crystal; space group; method; remark; formation energy [eV/atom]
Lu2RhCoC2; Pmmm; MACE-MPA-0 (machine-learned potential); -; -0.44
HfCdRb₂Se₄; No. 187; optB88-vdW; doubtful: it includes the strain energy of another functional's geometry; -0.84
CrFe3; P4/mmm; PBE; doubtful; 0.09
Zn₆MgO₇; No. 12; r2SCAN; doubtful: it includes the strain energy of another functional's geometry; -1.73
Pd3Nb2Te8; Pbam; PET-OMat-S (machine-learned potential); -; -0.44
Zn₄Mg₃S₂Se₅; No. 160; PBE; -; -0.96
ordered SrZr₀.₅Ti₀.₅O₃; No. 123; r2SCAN; -; -3.53
Pb₂Si₃CGe₄; No. 160; r2SCAN; doubtful: it includes the strain energy of another functional's geometry; 0.50
Ga₂InPSb₂; No. 119; MACE-MPA-0 (machine-learned potential); -; -0.17
MnFe2; C2/m; LDA; doubtful: it includes the strain energy of another functional's geometry; 0.01
InVTe2Se2; P-6m2; optB88-vdW; doubtful: it includes the strain energy of another functional's geometry; -0.19
MnHfB; No. 189; optB88-vdW; -; -0.57